Simulation summary

Task: estimate the LAK result for rock-salt magnesium monoxide.
Answer: lattice parameter a 4.202 Å
When it is measured, a = 4.203 Å (rock salt, 298 K).

Task: estimate the vdW-DF3-opt2 result for C15 Bi2Cs.
Answer: lattice parameter a 9.687 Å
Experimentally, it has a = 9.746 Å (C15).